We ran mBEEF on TaNb6 [I4/mmm] and found that its electronic density of states near the Fermi level (within about 0.2 eV) is 1.480 states/eV per atom.